## Si on N's site with added H near the interface of Si3N4 on the polar faces of GaN, at a depth of 3.9 Å in GaN, measured from interface 1 between its Ga face (0001) and Si3N4
r2SCAN results
remark: one site in one model; includes a wider rearrangement of the stack; its depth differs with its charge; not checked against measurements
passivation reaction energy relative to H2 molecules, with the Fermi level at GaN midgap (negative if exothermic): 0.73 eV

## monoclinic ZrO2 (space group P2_1/c), N incorporated on the O sublattice, 4-fold Zr-coordinated O site, mean distance 2.21 Å, total magnetic moment 1 μB for q = 0 and 0 μB for q = -1, metastable configuration for q = 0
HSE06 results
remark: one charge is never the lowest (negative U); such values missed their lab check
Franck–Condon energy EFC in final charge state 0, from the ground-state geometry of initial charge state -1: 1.07 eV
mean number of phonons emitted (Huang–Rhys factor) on relaxing in charge state 0 from the charge -1 geometry: 27
effective phonon energy ħΩ in charge state 0, along the 0/-1 configuration coordinate: 34 meV
Franck–Condon energy EFC in final charge state -1, from the ground-state geometry of initial charge state 0: 1.24 eV
mean number of phonons emitted (Huang–Rhys factor) on relaxing in charge state -1 from the charge 0 geometry: 27
effective phonon energy ħΩ in charge state -1, along the 0/-1 configuration coordinate: 41 meV

## (101)-oriented alpha-cristobalite SiO2 with 4.9 Q3 Si-OH surface sites per nm², band of the C-C stretch of CH3 bonded to C (one mode per cell) at the reacting site after the step O-MoCl4* + BEt3 → O-MoEtCl3* + BEt2Cl (earlier: MoCl5 binds at O-H and loses Cl as HCl), slab model with a cell area of 1.6 nm²
rev-vdW-DF2 results
remark: the product may have lower forms
mean length of the bonds involved in the stretch: 1.529 Å

## ordered Hf0.5Zr0.5O2 (space group Pc), vacancy–W complex (V_O–W_Hf), polar orthorhombic phase, Hf and Zr in alternate (001) planes, charge +1, spin 1/2, on the O site with 2 Hf and 2 Zr at a mean 2.19 Å, about C1 symmetry, nucleus: Zr with 6 O at 2.03 to 2.34 Å, 3.35 Å from the atom with the most spin
HSE06 results
remark: hardly checked against measurements for such a metal; the isotropic part lacks core polarization
anisotropic component (A∥ − A_iso)/2 of the ⁹¹Zr hyperfine tensor: 1.30 MHz

## the transition state of the gas-phase protolysis PtH(CH3)(cod) + H2 → PtH2(cod) + CH4, singlet path, step 1 of 2; cod: 1,5-cyclooctadiene
ωB97X-D3(BJ) results
magnitude of the imaginary wavenumber: 591 cm^-1
r(Pt–H) for the extra bond linking the two reactants: 1.66 Å
Mayer bond order of the additional Pt–H bond between the two reactants: 0.54
total Hirshfeld charge of the reactant 1 fragment: 0.02 e

## elementary step SiH3Cl(ads) → SiH2Cl(ads) + H(ads) on CsCl-structured RuSi(110) terminated by both Ru and Si, at a trimethylenemethane precoverage of 2.1 nm⁻², 0.97 nm² cell, tmm: trimethylenemethane
harmonic transition-state theory on r2SCAN+rVV10//rev-vdW-DF2 results
remark: the same calculation in rev-vdW-DF2 missed its lab check on clean surfaces' barriers; it may split as it lands
log10 of the forward rate constant in s⁻¹ at 200 °C: 9.6
log10 of the forward rate constant in s⁻¹ at 300 °C: 10.3
log10 of the forward rate constant in s⁻¹ at 400 °C: 10.7

## polar orthorhombic (Pca21) Hf0.5Zr0.5O2 with Ba on 3.12% of the cation sites and compensating vacancies on 1.56% of the O sites, (001) film at +2% biaxial strain, one quasi-random Zr16Hf15BaO63 cell, uniform polarization reversal through the tetragonal structure
PBEsol results
remark: not checked against measurements; the tetragonal structure is no minimum here, so the path may pass by others
polarisation switching barrier: 46.0 meV per formula unit
E_reversed − E_initial (dopants fixed in place): 35.5 meV per formula unit
switched charge density along c divided by two (Ps): 41.5 μC cm⁻²

## aqueous conversion of [MoO2(C6H4O2)(C6H5O2)(H2O)]⁻ (distorted octahedral, singlet, ligand bound by 3 phenolic O, protonated at phenolic O) to [MoO2(C6H4O2)(C6H5O2)]⁻ (trigonal bipyramidal, singlet, ligand bound by 3 phenolic O, protonated at phenolic O), balanced by liquid water; ligand, in any protonation state: catecholate
PBE0-D3(BJ)/SMD//B3LYP-D4 with no outer waters results
remark: not checked against measurements
change in standard Gibbs free energy at 25 °C: -7.3 kJ mol⁻¹